DFT results

Formula, Symmetry, lab value, Functional, Result
NaZnAsO4, #82, -, r2SCAN, "lattice thermal conductivity at 300 K, averaged over x, y and z 3.053 W/(m·K); κ_L perpendicular to c at 300 K 3.324 W/(m·K); directionally averaged lattice thermal conductivity at 300 K without isotope scattering 3.060 W/(m·K)"
t-ZrO2, -, "thermal conductivity = 2.5 W/(m K) (tetragonal, ceramic, 293 K, Y2O3-stabilised (Y-TZP))", PBEsol, "lattice thermal conductivity at 300 K, averaged over x, y and z 5.234 W/(m·K); κ_L perpendicular to c at 300 K 5.799 W/(m·K); lattice thermal conductivity in the c direction at 300 K 4.104 W/(m·K); directionally averaged lattice thermal conductivity at 300 K without isotope scattering 5.251 W/(m·K)"